First-principles data

Task: estimate the r²SCAN+rVV10 result for the Nb cluster of 2 atoms on β-Si3N4(10-10) carrying 4.5 NH2/nm² and 4.5 NH/nm² (most stable isomer not lying flat on the surface) (remark: may include a change of the surface itself).
Answer: shortest Nb-Nb distance in the cluster 2.12 Å, shortest bond length to surface N 2.37 Å, q_B(cluster) 0.17 e, Hirshfeld-partitioned net spin moment on the supported cluster 0.0 μ_B and cluster–substrate binding energy excluding the relaxation of the detached cluster (positive = bound) 2.41 eV